DFT results

At the r2SCAN level, La2MgNi4Sn3 in P-4m2 shows a La-5d N(E_F) per eV per La atom of 0.78, a La-4f N(E_F) per eV per La atom of 0.078, a Ni-3d N(E_F) per eV per Ni atom of 0.64, a Sn-5s N(E_F) per eV per Sn atom of 0.034 and a Sn-5p N(E_F) per eV per Sn atom of 0.48.
According to r2SCAN, Pd4PtZn3 in Pmmm has a Pd-4d N(E_F) per eV per Pd atom of 0.22, a Pt-5d N(E_F) per eV per Pt atom of 0.50 and a Zn-3d N(E_F) per eV per Zn atom of 0.008.
According to r2SCAN, TaNbV2Ni2 in Amm2 has a Ta-5d N(E_F) per eV per Ta atom of 0.82, a Nb-4d N(E_F) per eV per Nb atom of 0.93, a V-3d N(E_F) per eV per V atom of 0.87 and a Ni-3d N(E_F) per eV per Ni atom of 0.61.
At the r2SCAN level, La3PtSi3 in Imm2 shows a La-5d N(E_F) per eV per La atom of 0.81, a La-4f N(E_F) per eV per La atom of 0.075, a Pt-5d N(E_F) per eV per Pt atom of 0.15 and a Si-3p N(E_F) per eV per Si atom of 0.24.
According to r2SCAN, SrAg2InGe in Imm2 has a Sr-4d N(E_F) per eV per Sr atom of 0.52, an Ag-4d N(E_F) per eV per Ag atom of 0.046, an In-5s N(E_F) per eV per In atom of 0.068, an In-5p N(E_F) per eV per In atom of 0.31, a Ge-4s N(E_F) per eV per Ge atom of 0.033 and a Ge-4p N(E_F) per eV per Ge atom of 0.44.
At the r2SCAN level, NbCr2 in P63/mmc shows a Nb-4d N(E_F) per eV per Nb atom of 0.64 and a Cr-3d N(E_F) per eV per Cr atom of 0.90.
According to r2SCAN, Zr2Ni3Si4 in Cmce has a Zr-4d N(E_F) per eV per Zr atom of 0.58, a Ni-3d N(E_F) per eV per Ni atom of 0.37 and a Si-3p N(E_F) per eV per Si atom of 0.15.
At the r2SCAN level, Ta5Mn in Cmmm shows a Ta-5d N(E_F) per eV per Ta atom of 0.79 and a Mn-3d N(E_F) per eV per Mn atom of 0.85.
At the r2SCAN level, Ca2Ir2In in C2/c shows a Ca-3d N(E_F) per eV per Ca atom of 0.18, an Ir-5d N(E_F) per eV per Ir atom of 0.79, an In-5s N(E_F) per eV per In atom of 0.046 and an In-5p N(E_F) per eV per In atom of 0.50.
According to r2SCAN, Sc5Co4Ag in P4/mmm has a Sc-3d N(E_F) per eV per Sc atom of 0.34, a Co-3d N(E_F) per eV per Co atom of 0.13 and an Ag-4d N(E_F) per eV per Ag atom of 0.037.
At the r2SCAN+rVV10 level, LaTe in P6_3/mmc shows a La-5d N(E_F) per eV per La atom of 0.34, a La-4f N(E_F) per eV per La atom of 0.061, a Te-5s N(E_F) per eV per Te atom of 0.001 and a Te-5p N(E_F) per eV per Te atom of 0.026.
At the r2SCAN level, Zn7In in Fm-3m shows a Zn-3d N(E_F) per eV per Zn atom of 0.009, an In-5s N(E_F) per eV per In atom of 0.097 and an In-5p N(E_F) per eV per In atom of 0.35.